Simulation summary

[DFT-PBEsol] LaCr2P2 [I4/mmm], (101) surface, 3.6 Å film: mean distance to the nearest neighbour = 2.393 Å, distance between the film's outermost nuclei = 2.471 Å, shortest distance between two atoms = 2.263 Å
[DFT-PBEsol] Ti3TaAl2C2 [No. 156], Hf-for-Ti substitution (site 2 of 3), 1 out of 12: density of states within about 0.4 eV of the Fermi level = 0.377 states/eV per atom